r²SCAN+rVV10 gives triclinic Li$_3$Pd$_2$Br$_7$ (space group P$\bar{1}$, #2) (spin-paired calculation) a calculated direct band gap of 0.56 eV. r²SCAN+rVV10 gives triclinic Lu$_4$Nb$_3$VO$_{16}$ (space group P1, #1) an atomic volume of 11.6 Å³ per atom. r2SCAN meta-GGA predicts that tetragonal LiCuS (space group P4/nmm, #129) has an atomic volume of 13.9 Å³ per atom. optB86b-vdW predicts that tetragonal AgCuI$_2$ (space group P4/nmm, #129) has a D$_{calc}$ of 6.20 g cm⁻³ and a formation energy ΔE$_{cp}$ relative to the most competing phases of 16 meV atom⁻¹. r²SCAN+rVV10 gives SiTe2 (space group I-42d) a magnetic moment per atom of 0.00 μ_B/atom. r2SCAN meta-GGA predicts that L12 trinickel aluminide has a D$_{calc}$ of 7.69 g cm⁻³, a formation energy ΔE$_{cp}$ relative to the most competing phases of -34 meV atom⁻¹, a cohesive energy of 4.81 eV/atom and a total DOS at the Fermi energy of 0.51 per eV per atom. Experiment gives Ni3Al (Pm-3m) a density of 7.5 g/cm³ and a cohesive energy of 4.62 eV per atom (L1_2). an optimally tuned hybrid with spin-orbit coupling predicts that AgSbS2 (space group Fd-3m) has a calculated VBM–CBM gap of 0.70 eV. In the lab, AgSbS2 (phase not stated) shows a band gap of 1.73 eV. r²SCAN+rVV10 predicts that trigonal Nb$_3$SBr$_7$ (space group P3m1, #156) has a D$_{calc}$ of 5.22 g cm⁻³, a formation energy ΔE$_{cp}$ relative to the most competing phases of -52 meV atom⁻¹ and a cohesive energy of 4.27 eV/atom. r2SCAN meta-GGA predicts that trigonal CoNi$_2$BeSi$_2$ (space group P$\bar{3}$m1, #164) has a D$_{calc}$ of 6.64 g cm⁻³, a formation energy ΔE$_{cp}$ relative to the most competing phases of 67 meV atom⁻¹, a cohesive energy of 4.97 eV/atom and a total DOS at the Fermi energy of 0.32 per eV per atom. HSE06 hybrid DFT predicts that monoclinic Li$_4$ScTeBr$_5$ (space group C2/m, #12) has a calculated VBM–CBM gap of 2.85 eV. r²SCAN+rVV10 predicts that rhombohedral Sr$_3$B$_2$Se$_6$ (space group R$\bar{3}$c, #167) has a D$_{calc}$ of 4.33 g cm⁻³, a formation energy ΔE$_{cp}$ relative to the most competing phases of 51 meV atom⁻¹ and a cohesive energy of 4.49 eV/atom. r2SCAN meta-GGA gives Ca2Pb (space group Pnma) a D$_{calc}$ of 4.88 g cm⁻³, a formation energy ΔE$_{cp}$ relative to the most competing phases of -88 meV atom⁻¹ and a cohesive energy of 3.05 eV/atom. r2SCAN meta-GGA gives hexagonal MgAu$_5$ (space group P$\bar{6}$2m, #189) a magnetic moment per atom of 0.00 μ_B/atom. r²SCAN+rVV10 predicts that trigonal Li$_2$HfP$_2$ (space group P$\bar{3}$m1, #164) has an atomic volume of 16.6 Å³ per atom. r2SCAN meta-GGA gives ThRhSn (space group P-62m) an atomic volume of 22.6 Å³ per atom. r²SCAN, of the electrons alone, at long wavelengths gives NaZn2InTe4 (space group I-42m) a birefringence δ of 0.061 and a refr. index of 2.662. HSE06 hybrid DFT gives tetragonal CdZnGeS$_4$ (space group I$\bar{4}$, #82) a ΔE$_f$ of -0.65 eV/atom. r²SCAN+rVV10 predicts that tetragonal KAuPo$_2$ (space group P4/mbm, #127) has an atomic volume of 34.5 Å³ per atom. r²SCAN+rVV10 gives hexagonal ZrTe (zirconium monotelluride) (space group P6$_3$/mmc, #194) a ΔE$_f$ of -1.02 eV/atom. r2SCAN meta-GGA gives rhombohedral BaPb$_2$Sb$_2$As$_2$ (space group R$\bar{3}$m, #166) a D$_{calc}$ of 6.92 g cm⁻³, a formation energy ΔE$_{cp}$ relative to the most competing phases of 0 meV atom⁻¹, a cohesive energy of 3.15 eV/atom and a total DOS at the Fermi energy of 0.02 per eV per atom. at 0 K, r²SCAN predicts that LiSiON (space group Pca21) has a maximum clamped Pockels coefficient r^S of 1.47 pm/V, a constant-strain EO figure of merit n³r in the most favorable direction of 9.0 pm/V and a maximum clamped EO figure of merit n³r/ε$_r$ (ε$_r$ in the field direction) of 1.07 pm/V. the Bethe-Salpeter equation (on r²SCAN's bands) gives triclinic CsTl$_7$(TeO$_3$)$_4$ (space group P1, #1) an E$_b$^BSE (lowest singlet exciton) of 0.374 eV, an energy difference ΔE between the first non-dark singlet state and the lowest singlet state of 0.000 meV and a ΔE$_{ST}$ of 81.6 meV. the Bethe-Salpeter equation (on r²SCAN's bands) predicts that SrThO3 (space group Pm-3m) has an E$_b$^BSE (lowest singlet exciton) of 0.273 eV and a ΔE$_{ST}$ of 16.2 meV. Boltzmann equation in PET-MAD, on a structure that the potential relaxed and DFT didn't gives monoclinic Cd$_2$Ge$_3$O$_8$ (space group C2/m, #12) (temperature: 300) a MLIP-BTE fraction of phonon thermal conductivity arising from intermode tunneling at 300 K of 5 %, a fractional four-phonon scattering rate Γ$_4$/Γ$_{tot}$ of heat-carrying phonons at 300 K from the Boltzmann transport equation (BTE) using an ML interatomic potential of 4 % and a phonon mean free path at 50% cumulative lattice thermal conductivity at 300 K (BTE, machine-learning potential) of 45.9 nm.